DFT results

GFN1-xTB (tight binding) run on GeBi₂Te₄ in No. 166, on the lattice of SnBi2Te4 finished: lowest zone-center optical phonon frequency (negative if imaginary) = -150.4 cm-1
SevenNet-0 (machine-learned potential) run on ordered Mg₀.₇₅Hg₀.₂₅O in No. 129 finished: lowest zone-center optical phonon frequency (negative if imaginary) = -158.6 cm-1
PET-OMat-S (machine-learned potential) run on Sc₃ZnAl₃Si₂ in No. 189 finished: lowest zone-center optical phonon frequency (negative if imaginary) = 122.2 cm-1
GGA-PBEsol run on Mg₂GaGe in No. 38 finished: lowest zone-center optical phonon frequency (negative if imaginary) = 91.25 cm-1, λ = 0.366, mean free path of electrons at 300 K = 13.53 nm
LDA run on TiRuRhIn in F-43m finished: lowest zone-center optical phonon frequency (negative if imaginary) = 206.5 cm-1
GGA-PBEsol run on RbMg₄P₂As in No. 123, +3.6% uniaxial strain along [100] finished: lowest zone-center optical phonon frequency (negative if imaginary) = 21.51 cm-1
r²SCAN run on W3Zn2CdIn6 in Fmmm finished: lowest zone-center optical phonon frequency (negative if imaginary) = 54.34 cm-1
rev-vdW-DF2 run on HfTeHBr in No. 160 finished: lowest zone-center optical phonon frequency (negative if imaginary) = 105.2 cm-1
r²SCAN run on Pt₆CdAg₃ in No. 6, +0.75% biaxial strain in the (010) plane finished: lowest zone-center optical phonon frequency (negative if imaginary) = 33.36 cm-1
GGA-PBEsol run on HfCrSi₂C₄ in No. 156 finished: lowest zone-center optical phonon frequency (negative if imaginary) = 54.29 cm-1
GGA-PBEsol run on Ti6Nb2VZn3 in Cmmm, -2.4% biaxial strain in the (001) plane finished: lowest zone-center optical phonon frequency (negative if imaginary) = 49.32 cm-1
GGA-PBEsol run on AuCu₂In in No. 123 finished: lowest zone-center optical phonon frequency (negative if imaginary) = 73.97 cm-1